r2SCAN+U+rVV10 run on CoO7SeW (space group Pbcm, orthorhombic) finished: calculated density = 5.64 g/cm3, energy relative to the most stable decomposition products = 66 meV per atom